Computed values

Q: What does RPBE//rev-vdW-DF2 give for adsorbed CCHCHC on Ru(0001) with preadsorbed CN at 2.0 per nm² (1.02 nm² cell) (remark: the same calculation in rev-vdW-DF2 missed its lab check on clean surfaces)?
A: The formation energy (against CH4(g) and H2(g)) is 4.94 eV and the change in adsorption energy from the clean surface (positive if weaker) is 0.14 eV.